formula  space group  system  method  result  measured
BaTa2O6  Pbam  -  r2SCAN meta-GGA  volumetric mass density 7.93 g cm⁻³; formation energy ΔEcp relative to the most competing phases -47 meV/atom; cohesion energy 7.17 eV/atom  BaTa2O6 (hexagonal, P6/mmm): density = 7.65 g/cm³ (experimental density)
Ba8Zr7VO24  I4/mmm  -  r2SCAN0  volumetric mass density 6.29 g cm⁻³; formation energy ΔEcp relative to the most competing phases 16 meV/atom  -
beta-USi2  -  spin-unpolarized  r2SCAN meta-GGA  volumetric mass density 9.33 g cm⁻³; cohesion energy 5.19 eV/atom; total density of states (TDOS) at EF 2.01 per eV per atom  USi2 (β, hexagonal, P6/mmm): density = 9.25 g/cm³ (X-ray)
MoLaN2  Pnma, orthorhombic  spin-unpolarized  r2SCAN meta-GGA  volumetric mass density 7.82 g cm⁻³; cohesion energy 5.88 eV/atom; total density of states (TDOS) at EF 0.071 per eV per atom  -